First-principles data

When h-TiAl2 is calculated with PBEsol+DMFT, the largest local d moment surviving at long times in the paramagnet is 0.132 μB and the highest instantaneous on-site magnetic moment of the d electrons is 1.650 μB. When a neutral Pd antisite on the Au site (PdAu) in Pd6AuZn (#123) (32-atom cell) is calculated with PBEsol+DMFT, the largest local d moment surviving at long times in the paramagnet is 0.082 μB and the highest instantaneous on-site magnetic moment of the d electrons is 0.681 μB. When Ti2GeN(11-20) surface (#166) (4.5 Å film) is calculated with PBEsol+DMFT, the largest local d moment surviving at long times in the paramagnet is 0.238 μB, the highest instantaneous on-site magnetic moment of the d electrons is 1.565 μB and the quasiparticle mass enhancement is 1.277. We ran PBEsol+DMFT on TiMnCo4 (#216) and found that its largest local d moment surviving at long times in the paramagnet is 3.656 μB and its highest instantaneous on-site magnetic moment of the d electrons is 3.792 μB. When Fe4CoAl2 (R-3m) is calculated with PBEsol+DMFT, the largest local d moment surviving at long times in the paramagnet is 1.846 μB and the highest instantaneous on-site magnetic moment of the d electrons is 2.347 μB. When MnFe2PtCo2 (P2/m) is calculated with PBEsol+DMFT, the largest local d moment surviving at long times in the paramagnet is 3.693 μB and the highest instantaneous on-site magnetic moment of the d electrons is 3.827 μB. We ran PBEsol+DMFT on Ge incorporated on the Pt sublattice (GePt) in L12-ordered CoPt3 (1 in 24) and found that its largest local d moment surviving at long times in the paramagnet is 1.645 μB and its highest instantaneous on-site magnetic moment of the d electrons is 1.923 μB. When CaMoSiO5 (C2/c) is calculated with PBEsol+DMFT, the largest local d moment surviving at long times in the paramagnet is 1.641 μB and the highest instantaneous on-site magnetic moment of the d electrons is 2.125 μB. We ran PBEsol+DMFT on the (010) surface of Ti5TaCo6 (Cmmm) (12.5 Å film) and found that its largest local d moment surviving at long times in the paramagnet is 0.501 μB, its highest instantaneous on-site magnetic moment of the d electrons is 1.652 μB and its quasiparticle mass enhancement is 1.633. We ran PBEsol+DMFT on Mn3Ir (#225) and found that its largest local d moment surviving at long times in the paramagnet is 3.732 μB and its highest instantaneous on-site magnetic moment of the d electrons is 3.869 μB. When Ir2Rh (#164) is calculated with PBEsol+DMFT, the largest local d moment surviving at long times in the paramagnet is 0.095 μB, the highest instantaneous on-site magnetic moment of the d electrons is 1.289 μB and the quasiparticle mass enhancement is 1.071. We ran PBEsol+DMFT on Co3Pt4Cu (#123) and found that its largest local d moment surviving at long times in the paramagnet is 1.500 μB, its highest instantaneous on-site magnetic moment of the d electrons is 1.889 μB and its quasiparticle mass enhancement is 3.140. When the (11-20) surface of MoZnInF6 (P312) (11.0 Å film) is calculated with PBEsol+DMFT, the largest local d moment surviving at long times in the paramagnet is 2.875 μB and the highest instantaneous on-site magnetic moment of the d electrons is 2.967 μB. When In incorporated on the Ag sublattice (InAg) in Y2CrAgC (#123) (1 in 6) is calculated with PBEsol+DMFT, the largest local d moment surviving at long times in the paramagnet is 2.746 μB and the highest instantaneous on-site magnetic moment of the d electrons is 3.147 μB. We ran PBEsol+DMFT on ZrNbFe2P2 (Pmn21) and found that its largest local d moment surviving at long times in the paramagnet is 0.223 μB, its highest instantaneous on-site magnetic moment of the d electrons is 1.713 μB and its quasiparticle mass enhancement is 1.300. When a (100)-oriented slab of Rh6CoPt2 (about 11 Å thick (on the ordered crystal's own axes), with Ru for the outermost Rh) is calculated with PBEsol+DMFT, the largest local d moment surviving at long times in the paramagnet is 1.053 μB, the highest instantaneous on-site magnetic moment of the d electrons is 1.832 μB and the quasiparticle mass enhancement is 1.640.